First-principles data

NaHg2O2I (space group P6222, no. 180)
functional: r²SCAN
average on-site force constant of Na: 35 N/m
average on-site force constant of Hg: 206 N/m
average on-site force constant of O: 179 N/m
average on-site force constant of I: 36 N/m

stannite Cu2MnGeTe4
functional: r²SCAN+rVV10
average on-site force constant of Cu: 73 N/m
average on-site force constant of Mn: 88 N/m
average on-site force constant of Ge: 150 N/m
average on-site force constant of Te: 123 N/m

La2Cr3O12 (space group Fddd)
functional: r²SCAN
average on-site force constant of La: 175 N/m
average on-site force constant of Cr: 1005 N/m
average on-site force constant of O: 260 N/m

Nb10Ga6C (space group P-31m, no. 162)
functional: r²SCAN
average on-site force constant of Nb: 201 N/m
average on-site force constant of Ga: 171 N/m
average on-site force constant of C: 191 N/m

mullite-type Bi2Fe4O9
functional: r²SCAN+U
average on-site force constant of Bi: 235 N/m
average on-site force constant of Fe: 287 N/m
average on-site force constant of O: 194 N/m

Rb2Mn3Se4 (space group Ibam)
functional: r²SCAN+rVV10
average on-site force constant of Rb: 26 N/m
average on-site force constant of Mn: 110 N/m
average on-site force constant of Se: 100 N/m

SrMnO(BO3) (space group Pnma)
functional: r²SCAN+U
average on-site force constant of Sr: 127 N/m
average on-site force constant of Mn: 345 N/m
average on-site force constant of B: 582 N/m
average on-site force constant of O: 285 N/m

CsBaVS4 (space group Pnma)
functional: r²SCAN+rVV10
average on-site force constant of Cs: 29 N/m
average on-site force constant of Ba: 65 N/m
average on-site force constant of V: 419 N/m
average on-site force constant of S: 125 N/m

MnPt5 (space group Cmmm)
functional: r²SCAN
average on-site force constant of Mn: 126 N/m
average on-site force constant of Pt: 185 N/m

Cs2MnP2O7 (space group Pnma, no. 62)
functional: r²SCAN+U
average on-site force constant of Cs: 34 N/m
average on-site force constant of Mn: 154 N/m
average on-site force constant of P: 1014 N/m
average on-site force constant of O: 340 N/m

CsSmO2 (space group P63/mmc, no. 194)
functional: r²SCAN
average on-site force constant of Cs: 61 N/m
average on-site force constant of Sm: 194 N/m
average on-site force constant of O: 105 N/m

CaBi2 (space group Cmcm, no. 63)
functional: r²SCAN+rVV10
average on-site force constant of Ca: 48 N/m
average on-site force constant of Bi: 59 N/m

ZnGaAlSe4 (space group I-4, no. 82)
functional: r²SCAN
average on-site force constant of Zn: 95 N/m
average on-site force constant of Ga: 159 N/m
average on-site force constant of Al: 172 N/m
average on-site force constant of Se: 136 N/m

c-boron nitride
functional: r²SCAN
average on-site force constant of B: 529 N/m
average on-site force constant of N: 616 N/m

PtGeS4 (space group C2/m, no. 12)
functional: r²SCAN+rVV10
average on-site force constant of Pt: 385 N/m
average on-site force constant of Ge: 177 N/m
average on-site force constant of S: 162 N/m

Ag5In2Cl12 (space group C2/m, no. 12)
functional: r²SCAN+rVV10
average on-site force constant of Ag: 58 N/m
average on-site force constant of In: 156 N/m
average on-site force constant of Cl: 67 N/m